Calculated properties

At the r2SCAN level, Y₆AsP₃Se₂ (space group C2/m) shows a DOS(EF) of 0.28 per eV per atom.

At the r2SCAN level, Ti5MoMn6 (space group Immm) shows a DOS(EF) of 0.73 per eV per atom.

At the r2SCAN+rVV10 level, BiSb₇ (space group Pm) shows a DOS(EF) of 0.063 per eV per atom.

At the r2SCAN level, La₈Ir₄Ag (space group C2/m) shows a DOS(EF) of 0.73 per eV per atom.

At the r2SCAN level, Nb₄SnC₂Se (space group P6̄m2) shows a DOS(EF) of 0.39 per eV per atom.

According to r2SCAN, CaLaSi4 (space group I-4m2) has a DOS(EF) of 0.31 per eV per atom.

At the r2SCAN level, Ba₂PdPt₃Al₄ (space group P4̄m2) shows a DOS(EF) of 0.53 per eV per atom.

According to r2SCAN+rVV10, Tl2U2SnSe6 (space group C2/m) has a DOS(EF) of 0.20 per eV per atom.

At the r2SCAN level, Nb₃WB₄ (space group Pm) shows a DOS(EF) of 0.27 per eV per atom.

According to r2SCAN, Cu₅P (space group Cmmm) has a DOS(EF) of 0.31 per eV per atom.

At the r2SCAN level, Sc₂MnInC (space group P4/mmm) shows a DOS(EF) of 0.34 per eV per atom.

According to r2SCAN, Zr₅Sb₃Se (space group P6₃/mcm) has a DOS(EF) of 0.61 per eV per atom.

According to r2SCAN, Ca₃Pd₂Ga₂ (space group Pbcm) has a DOS(EF) of 0.41 per eV per atom.

At the r2SCAN level, MgAg₅In₂ (space group I4/mmm) shows a DOS(EF) of 0.26 per eV per atom.

At the r2SCAN level, Ag₂MnSbS₄ (space group Pmn2₁) shows a DOS(EF) of 0.069 per eV per atom.

At the r2SCAN level, La₂MgZn₁₆ (space group R3m) shows a DOS(EF) of 0.22 per eV per atom.